Simulation summary

compound  case  theory  remark  result
clean W(110) surface  surface W atom (bonded to 10 W, and to O of the adsorbate; level with the adsorbate-free surface's top heavy atom) beside the adsorbed product of the step MoO2Cl2 → MoO2Cl* + Cl*, surface coverage 0.88 nm⁻²  RPBE ΔSCF on r²SCAN+rVV10 geometries  its lab check passed, but had no case like this; the product may have lower forms  core-level W 4f7/2 binding energy (from the Fermi level, calibrated to one measured line) 31.21 eV; core-level W 4f7/2 binding-energy shift (relative to the substrate's own line) -0.18 eV
monoclinic HfO2(010) between W(110) electrodes  W atom (bonded to 14 W at 2.69 to 3.19 Å; 4.4 Å into the electrode from the electrode's outer plane) in a stack  LAK ΔSCF on r²SCAN geometries  atoms' shifts narrowly missed their lab check; one small model of the interface  core-level W 4f7/2 binding energy (from the Fermi level, calibrated to one measured line) 31.08 eV; core-level W 4f binding-energy shift (relative to the mean line inside the electrode) 0.01 eV
clean m-HfO2(-111)  W atom (bonded to 6 F, and to O of the surface) of intact adsorbed WF6, surface coverage 0.76 nm⁻²  HSE06 ΔSCF on r²SCAN+rVV10 geometries  its lab check passed, but had no case like this; its calibration, in a metal, may not carry over; at best metastable, as a reacted form is lower; less sure, as electrons probably drifted into a level that the hole pulls down; functionals disagree widely; less sure for a transition metal in a compound  core-level W 4f7/2 binding energy (from the vacuum level of the adsorbate-free surface, calibrated to one measured line) 43.39 eV
clean Mo(110) surface  W atom (in F3W; bonded to 3 F, and to 2 Mo of the surface) of the adsorbed product of the step WF4* → WF3* + F* (earlier: WF6 dissociates at its bond to F, then the fragment gives F to the face), surface coverage 0.89 nm⁻²  r²SCAN ΔSCF on r²SCAN+rVV10 geometries  its lab check passed, but had no case like this; its calibration, in a metal, may not carry over; the product may have lower forms; less sure for a transition metal in a compound  core-level W 4f7/2 binding energy (from the Fermi level, calibrated to one measured line) 31.97 eV
bare CoSi2(111) slab whose topmost trilayer is Si–Co–Si  W atom (in Cl2W; bonded to 2 Cl, and to 4 Si and 3 Co of the surface) of reacted WCl5 (split into Cl2W (on Co and Si), 2 × Cl (on Si) and Cl (on Co and Si)), surface coverage 0.91 nm⁻²  RPBE ΔSCF on r²SCAN+rVV10 geometries  its lab check passed, but had no case like this; its calibration, in a metal, may not carry over; other products may be lower; less sure for a transition metal in a compound  core-level W 4f7/2 binding energy (from the Fermi level, calibrated to one measured line) 31.39 eV